Calculated properties

* ThSe2Cl2 (C2/m, #12), +3% biaxial (001) strain at constant perpendicular cell length: HSE06+D3(BJ) calculated band-gap energy 1.86 eV
* TaPbP (P4/nmm, #129): rev-vdW-DF2 calculated band-gap energy 0.00 eV